DFT-PBE run on Sc5Al2N7 (space group R-3m), +2% uniaxial strain along [0001] finished: lattice parameter a = 3.109 Å, c-axis lattice parameter = 54.22 Å, ρ_calc = 4.135 g/cc, mean NN distance = 2.197 Å, minimum first-shell distance around Sc = 2.243 Å, longest Sc–neighbour distance in the first coordination sphere = 2.244 Å
DFT-PBE run on KTiOSe (space group Pmm2) finished: lattice parameter a = 3.564 Å, lattice parameter b = 4.300 Å, c-axis lattice parameter = 6.331 Å, ρ_calc = 3.114 g/cc, mean NN distance = 2.273 Å
DFT (r2SCAN) run on HfNb2CN2 (space group P3m1), +2% biaxial strain in the (11-20) plane finished: lattice parameter a = 3.203 Å, c-axis lattice parameter = 7.899 Å, ρ_calc = 9.743 g/cc, mean NN distance = 2.229 Å, minimum first-shell distance around N = 2.209 Å, longest N–neighbour distance in the first coordination sphere = 2.312 Å
DFT-PBE run on YScInN3 (space group P3m1) finished: lattice parameter a = 3.355 Å, c-axis lattice parameter = 8.042 Å, ρ_calc = 6.156 g/cc, mean NN distance = 2.330 Å, minimum first-shell distance around In = 2.353 Å, longest In–neighbour distance in the first coordination sphere = 2.387 Å
DFT-PBEsol run on TiMo3Ge8 (space group Pm) finished: lattice parameter a = 6.371 Å, lattice parameter b = 3.415 Å, c-axis lattice parameter = 8.646 Å, ρ_calc = 8.093 g/cc, mean NN distance = 2.586 Å, β angle of the conventional unit cell = 90.05 deg
DFT-PBEsol run on InGaAlN3 (space group P3m1) finished: lattice parameter a = 3.266 Å, c-axis lattice parameter = 16.08 Å, ρ_calc = 5.668 g/cc, mean NN distance = 1.947 Å, minimum first-shell distance around Ga = 1.923 Å, longest Ga–neighbour distance in the first coordination sphere = 1.988 Å
DFT (r2SCAN) run on TiTa3Nb2C3 (space group Cm), +2% biaxial strain in the (001) plane finished: lattice parameter a = 11.34 Å, lattice parameter b = 3.187 Å, c-axis lattice parameter = 7.285 Å, ρ_calc = 10.59 g/cc, mean NN distance = 2.166 Å, minimum first-shell distance around Ta = 2.149 Å
rev-vdW-DF2 run on WMoO6 (space group Pm), +1.2% biaxial strain in the (001) plane finished: lattice parameter a = 3.888 Å, lattice parameter b = 3.785 Å, c-axis lattice parameter = 7.171 Å, ρ_calc = 6.092 g/cc, mean NN distance = 1.790 Å, minimum first-shell distance around Mo = 1.679 Å
DFT-PBE run on Ta3NbC4 (space group Cmmm), -3% uniaxial strain along [001] finished: lattice parameter a = 6.415 Å, lattice parameter b = 8.987 Å, c-axis lattice parameter = 3.070 Å, ρ_calc = 12.83 g/cc, mean NN distance = 2.217 Å, minimum first-shell distance around Nb = 2.230 Å
DFT-PBE run on MnRh (space group Pm-3m) finished: lattice parameter a = 3.033 Å, ρ_calc = 9.392 g/cc, mean NN distance = 2.627 Å; vs experiment: a = 3.044 Å (β, CsCl type)
DFT-PBEsol run on Mg2SnGeO6 (space group R3), at 4 GPa finished: lattice parameter a = 5.098 Å, c-axis lattice parameter = 13.71 Å, ρ_calc = 5.423 g/cc, mean NN distance = 1.944 Å, minimum first-shell distance around Ge = 1.870 Å, longest Ge–neighbour distance in the first coordination sphere = 1.967 Å
DFT-PBE run on L12 Pt3Zn finished: lattice parameter a = 3.928 Å, ρ_calc = 17.82 g/cc, mean NN distance = 2.778 Å; vs experiment: a = 3.893 Å (AuCu3 I type (L1_2))